Task: estimate the DFT-PBEsol result for the band of the Hf-Cl stretch of Cl bonded to Hf (one mode per cell) at the reacting site after the step Hf-O-H* + HfCl4 → Hf-O-HfCl3* + HCl (earlier: HfCl4 binds at O-H and loses Cl as HCl, then H2O replaces the grafted group's Cl with OH, releasing HCl (three times)) on SiO2(101) (α-cristobalite, 4.9 single silanols/nm²) (slab model with a cell area of 1.6 nm²) (remark: not checked against measurements; the product may have lower forms; less sure, as it couples to atoms that were held; rough, from few k-points).
Answer: infrared intensity (per cell, summed over both in-plane directions) 85 km/mol